Computed values

β-Si₃N₄ (101̄0) surface without adsorbates, surface N atom (bonded to 3 Si, and to B of the adsorbate; 0.4 Å above the adsorbate-free surface's top heavy atom) beside intact adsorbed BCl3, surface coverage 0.76 nm⁻² | r2SCAN+rVV10 (remark: at best metastable, as a reacted form is lower; a bond of the surface opens) | smallest bond length d(N–Si) 1.78 Å | max. N-Si bond distance 2.17 Å | N–B bond length to the adsorbate 1.55 Å
N substituting for O near the interface of Al₂SiO₅ on GaN(0001), 0.8 Å from interface 1 into the amorphous Al₂SiO₅ layer, Ga-polar GaN(0001) in contact with a-Al₂SiO₅, site with 2 Al, 1 Ga nearest neighbours | HSE (remark: one site in one model; not converged with the cell's size; this method missed its lab check; includes rebonding) | offset ΔQ of the potential energy minima in the configuration coordinate diagram, +2/0 11.5 amu^½ Å
interstitial hydrogen in amorphous indium germanium oxide (In:Ge = 5:1), S5 (155-atom structural model) | DD-PBE0 + transition-state theory with r2SCAN prefactors (remark: a learned potential made the glass; the activation energy is too high, to judge by measurements on In-Ga-Zn oxides) | activation energy for defect diffusion (charge +1, 100–400 °C) 1.17 eV | log10 of the Arrhenius prefactor of the diffusivity in cm²/s for charge +1 between 100 and 400 °C -2.2
tetragonal (P42/nmc) HfO2 with Ce on 12.5% of the cation sites, clamped to the polar phase's (001) plane at -2% biaxial strain, in its own lowest orientation, one quasi-random Hf28Ce4O64 cell | r²SCAN (remark: the same calculation in r2SCAN+rVV10 missed its lab check; the tetragonal cell is distorted, and is tetragonal only on average) | relative energy with respect to the ferroelectric Pca2_1 film 37.1 meV per formula unit
oxygen vacancy in amorphous Ga–Sn–O (Ga:Sn = 1:1), 12 potential electron traps sampled, Fermi level at the conduction band bottom | HSE06 (relaxed in HSE06) (remark: a learned potential made the glass; not checked against measurements) | percentage of sites whose stable charge state is +2 58 % | percentage of sites whose stable charge state is 0 42 %
amorphous In-Ga-Zn-O (In:Ga:Zn = 4:1:1), In atom (bonded to 6 O; 3.98 Å from the defect) at an O vacancy with one H 3.5 Å away (charge -1; as H on metal; the missing O was bonded to 2 In and 1 Ga; the metals nearest to the vacant site are In at 1.7 Å, In at 1.8 Å, In at 2.1 Å, In at 3.0 Å and In at 3.6 Å) | r²SCAN (remark: not checked against measurements; a learned potential made the glass; it may ionize in a larger cell; metals trap two of the electrons, and in HSE06 such forms are almost never as stable as charge +1; without the cell's charged background, about 0.2 eV higher per unit of positive charge; with the core hole its sign may differ) | In 1s binding energy shift in the initial-state approximation, relative to the In mean in the pristine film 0.02 eV | In 1s binding energy shift in the initial-state approximation, relative to the same atom without the defect 0.21 eV
Ge(111) with a full top-site Cl termination (one Cl per top Ge atom) after adsorbing 6.4 Cl per nm², reaction Cl(g) → Cl(surface), 1.25 nm² supercell | rev-vdW-DF2//r2SCAN+rVV10 (remark: r2SCAN+rVV10 missed its lab check on metals; a rebuilt layer, which a real surface needn't reach) | coverage-averaged reaction energy, 0 → this coverage -2.46 eV
Ir (space group Fm3̄m), Sn randomly substituted for Ir, 12.0 defects per 100 lattice sites | GGA-PBEsol | typical Sn–Sn nearest-neighbor distance 2.98 Å | typical nearest-neighbor distance from Sn to Ir 2.70 Å | typical Ir–Ir nearest-neighbor distance 2.67 Å
adsorbate-free AlAs(110), reaction GeH4(g) → GeH3* + H* (dissociative adsorption; GeH3 goes to the Al atom and H to the As atom) at two bonded surface atoms (bare Al and bare As), cell area 1.36 nm² | r2SCAN+rVV10 (remark: charges from the smooth valence density) | Bader atomic charge on the reacting As centre at the saddle point -1.37 e | Bader atomic charge on the reacting Al centre at the saddle point 1.93 e | Bader atomic charge on the reacting Ge centre at the saddle point 0.66 e | Bader atomic charge on the reacting H centre at the saddle point -0.35 e
bare (101) surface of anatase TiO₂, N atom (bonded to 2 H and N, and to Ti of the surface) of intact adsorbed N2H4, surface coverage 0.86 nm⁻² | r2SCAN+rVV10 | d(N–H) 1.02 Å | bonded N–N distance 1.46 Å | nitrogen–titanium bond distance to the surface 2.22 Å | height above the topmost non-hydrogen atom of the adsorbate-free surface 1.4 Å
Al1 N2 Ti1 (space group I4₁/amd), migration of the palladium interstitial, alloy with an ordered atomic arrangement | r²SCAN | Bader charge on Pd in the most stable configuration -0.54 e | magnetic moment of Pd in the lowest-energy state 0 μB | defect-induced volume change upon relaxation, lowest-energy state 26.3 Å3 | shortest Pd-N distance in the lowest-energy state 1.95 Å | shortest Pd-Al distance in the lowest-energy state 2.16 Å | shortest Pd-Ti distance in the lowest-energy state 2.39 Å
O₃ adsorbed on an α-cristobalite SiO₂(101) slab carrying 4.9 Cl per nm², coverage 0.61 per nm², reacted: O3Cl (with Cl from the surface, on Si) | RPBE-D3//r2SCAN+rVV10 (remark: not checked against measurements; other products may be lower) | energy of reactive adsorption from the gas phase, negative for exothermic adsorption -0.12 eV